Computed values

amorphous InGaZnO4, O vacancy (charge +1; the missing O was bonded to 2 In, 1 Ga and 1 Zn; nearest metals Ga at 1.7 Å, In at 2.4 Å, Zn at 2.6 Å, In at 2.8 Å and Zn at 3.2 Å) | HSE06 on r2SCAN geometries (remark: not checked against measurements; a learned potential made the glass; this form is never the stable one in HSE06) | standard deviation of the whole ESR pattern from In, Ga and H hyperfine splittings: 84.4 mT | standard deviation of the whole ESR pattern from In, Ga and H hyperfine splittings (without the nucleus that adds most): 53.6 mT | participation ratio of the spin (as a share of a cell of about 170 atoms): 0.041